{"formula": "alpha-AlF3", "case": "potassium in an interstitial position", "xc": "DFT (r2SCAN)", "remark": "this charge state isn't settled", "nearest-neighbor K-F distance (charge state 0) [Å]": 2.29}